DFT results

formula & case & functional & length of the extra fluorine-aluminum bond connecting the two reaction partners [angstrom] & F-Al Mayer bond order (extra bond between the reactants) & Σq_Hirshfeld (atoms of reactant 1) [e] & total spin population on the atoms of the first reactant \\
\hline
entrance-channel complex of the gas-phase RuHF$_{4}$ + AlH$_{3}$ → RuH$_{2}$F$_{3}$ + AlH$_{2}$F exchange reaction & quartet & ωB97X-V & 1.86 & 0.55 & -0.14 & 2.03 \\